Simulation summary

With MACE-MPA-0 (machine-learned potential), we obtain for InGa6As3Sb4 [R3m] an average volume per atom of 28 Å^3/atom. Calculations on Pb3Zn2S5 [I4/mmm] with DFT (PBEsol) yield an average volume per atom of 22 Å^3/atom. With EAM (force field), we obtain for ordered Zr0.5Ti3.5AuAg [I4mm] (+0.75% biaxial strain in the (001) plane) (remark: doubtful: it relaxed to a cell whose proportions differ from the given one's by over 8%) an average volume per atom of 18 Å^3/atom. With CHGNet 0.3.0 (machine-learned potential), we obtain for Mn2MoN [R3m] (+1% biaxial strain in the (11-20) plane) an average volume per atom of 11 Å^3/atom.